Calculated properties

## hexagonal Al3Co2Ti3 (P-62m, No. 189)
PET-OMat-S (machine-learned potential) results
C44: 72.78 GPa
ν_VRH: 0.277
longitudinal sound speed in the polycrystalline material: 6.718 km s⁻¹
v_t (polycrystal): 3.729 km s⁻¹
Debye temperature Θ_D from the average sound velocity: 504.9 K